Calculated properties

With r²SCAN, we obtain for Sn2In4AgLiSr2 (Amm2) (1 + 1 superlattice) an average nearest-neighbor distance around Li (CN = 5) of 2.770 Å.